Calculated properties

Formula, Case, Theory, Remark, Energy relative to AbC AccA stacking [meV per unit cell], d_int (distance between the layers' facing atomic planes) [angstrom], Electrostatic potential of the top vacuum region relative to the bottom one [mV]
bilayer of GaSe-type GaInSe2 (Se-In-Ga-Se from the bottom) on ZrSe2 with its upper layer shifted 7/12 of the cell's long diagonal from AbC CbbC stacking, "sites lettered bottom to top, anions in capitals, strained to a common lattice, AbC AccA at 1/3", r²SCAN+rVV10, not checked against measurements, 19.61, 3.260, 284.0